Formula	Space group	System	Functional	Remark	Result
c-BN	-	B-site Zn, total spin moment of 1 μB in the 0 charge state and 0 μB in the -1 charge state	HISS	this method missed its lab check	(0/-1) defect level above the top of the valence band 1.06 eV; (0/-1) defect level below the bottom of the conduction band 5.59 eV
ordered Sc$_{0.125}$Al$_{0.875}$N	Cm	Ca$_{Al}$, atomically ordered alloy, substitution at the 2a Wyckoff site, 4 neighbouring N atoms, average site–N distance 1.91 Å	r²SCAN with HSE06 band edges + a polaron self-interaction correction	the host's gap may be too narrow; this method missed its lab check	(0/-1) defect level above the top of the valence band 1.37 eV; (0/-1) defect level below the bottom of the conduction band 3.98 eV
theta-Al$_{2}$O$_{3}$	-	(Si$_{Al}$–Si$_{Al}$) defect complex, lowest-energy configuration for each charge state	DD-r²SCAN	the pair may not be bound; its two charges lie on unlike sites or axes; not checked against measurements	(+2/0) defect level above the top of the valence band 6.64 eV; pressure dependence of the (+2/0) level above E$_{V}$, d(E$_{T}$ − E$_{V}$)/dP 4 meV/GPa; shift per unit pressure of the (+2/0) trap depth measured from the conduction band edge, E$_{C}$ − E$_{T}$ 41 meV/GPa
2H-MoSe$_{2}$	-	K$_{Mo}$	r²SCAN+rVV10 with HSE06 band edges	a charge may not be stable	(0/-1) defect level above the top of the valence band 0.34 eV; (0/-1) defect level below the bottom of the conduction band 1.05 eV